HSE06 on r²SCAN geometries run on amorphous mixed oxide of indium, gallium and zinc in the atomic proportions 4:1:1, O atom (bonded to 1 In and 2 Ga; 2.47 Å from the defect) at an O vacancy with one H 4.2 Å away (charge -1; as H on metal; the missing O was bonded to 1 In and 2 Ga; the metals nearest to the vacant site are Zn at 1.7 Å, In at 1.8 Å, In at 2.3 Å, In at 2.4 Å and Ga at 3.5 Å) (remark: such values missed their lab check; a learned potential made the glass; metals trap two of the electrons, and in HSE06 such forms are almost never as stable as charge +1) finished: ¹⁷O quadrupolar coupling constant C_Q = 4.62 MHz
LAK on r²SCAN geometries run on amorphous indium-gallium oxide (1:5 In:Ga), O atom (bonded to 2 In and 1 Ga; 2.78 Å from the defect) at an O vacancy holding one H (charge +1; as H on metal; the missing O was bonded to 1 In and 2 Ga; nearest metals Ga at 1.9 Å, Ga at 2.1 Å, In at 2.2 Å, Ga at 3.6 Å and Ga at 3.6 Å) (remark: such values missed their lab check; a learned potential made the glass) finished: ¹⁷O quadrupolar coupling constant C_Q = -5.23 MHz
r2SCAN meta-GGA run on amorphous indium-gallium oxide (2:1 In:Ga), O atom (bonded to 3 In; 3.73 Å from the defect) at interstitial H (charge +1; as a hydroxyl; nearest metals In at 2.3 Å, In at 2.5 Å, In at 2.8 Å, In at 2.8 Å and In at 2.8 Å) (remark: such values missed their lab check; a learned potential made the glass; the sign means little, as η is near 1) finished: ¹⁷O quadrupolar coupling constant C_Q = 4.46 MHz, electric-field-gradient (EFG) asymmetry η = 0.97
LAK on r²SCAN geometries run on amorphous In-Ga-Zn oxide (In:Ga:Zn = 2:1:2), O atom (bonded to 3 In and 1 Zn; 2.99 Å from the defect) at interstitial H (charge -1; as a hydroxyl; nearest metals Zn at 2.4 Å, In at 2.5 Å, Zn at 2.7 Å, In at 2.9 Å and In at 3.0 Å) (remark: such values missed their lab check; a learned potential made the glass; it may ionize in a larger cell; metals trap two of the electrons, and in HSE06 such forms are almost never as stable as charge +1) finished: ¹⁷O quadrupolar coupling constant C_Q = 1.61 MHz
HSE06 on r²SCAN geometries run on amorphous mixed oxide of indium, gallium and zinc in the atomic proportions 3:1:1, O atom (bonded to 1 In and 2 Ga; 2.50 Å from the defect) at an O vacancy with one H 2.7 Å away (charge -1; as H on metal; the missing O was bonded to 2 In and 1 Ga; the metals nearest to the vacant site are In at 1.5 Å, Ga at 1.7 Å, In at 2.9 Å, Zn at 3.2 Å and In at 3.3 Å) (remark: such values missed their lab check; a learned potential made the glass; metals trap two of the electrons, and in HSE06 such forms are almost never as stable as charge +1; includes a lasting rearrangement of the glass) finished: ¹⁷O quadrupolar coupling constant C_Q = 4.61 MHz
HSE06 on r²SCAN geometries run on amorphous indium-gallium oxide (1:2 In:Ga), O atom (bonded to 1 In and 3 Ga at 1.90 to 2.24 Å), undefected host, quenched structure no. 3 (remark: such values missed their lab check; a learned potential made the glass) finished: ¹⁷O quadrupolar coupling constant C_Q = 1.64 MHz
r2SCAN meta-GGA run on amorphous indium-zinc oxide (2:1 In:Zn), O atom (bonded to 3 In at 2.05 to 2.15 Å), undefected host, quenched structure no. 6 (remark: such values missed their lab check; a learned potential made the glass) finished: ¹⁷O quadrupolar coupling constant C_Q = 3.16 MHz, electric-field-gradient (EFG) asymmetry η = 0.51
r2SCAN meta-GGA run on amorphous Ga-Zn oxide (Ga:Zn = 1:5), O atom (bonded to 1 Ga and 3 Zn; 2.91 Å from the defect) (the lower in coupling of 2 such) at interstitial H (charge -1; as a hydroxyl; nearest metals Ga at 2.2 Å, Ga at 2.5 Å, Zn at 2.6 Å, Zn at 2.6 Å and Zn at 2.9 Å) (remark: such values missed their lab check; a learned potential made the glass; it may ionize in a larger cell; metals trap two of the electrons, and in HSE06 such forms are almost never as stable as charge +1) finished: ¹⁷O quadrupolar coupling constant C_Q = -3.72 MHz, electric-field-gradient (EFG) asymmetry η = 0.31